At the r2SCAN+rVV10 level, the reaction O-SnCl3* + H2O → O-SnCl2(OH)* + HCl (co-reactant's ligand exchange; following O-H* + SnCl4 → O-SnCl3* + HCl; the grafted Sn is bonded to one O and one OH of the surface) on hydroxylated rutile-phase SnO2(110) bearing 4.7 terminal and 4.7 bridging OH groups per nm² (1.29 nm² surface cell) (remark: sensitive to the slab's thickness) shows a Bader charge of the reacting Sn atom at the transition state of 2.37 e, a Bader charge of the reacting Cl atom at the transition state of -0.57 e, a Bader charge of the reacting O atom at the transition state of -1.17 e and a Bader charge of the reacting H atom at the transition state of 0.48 e.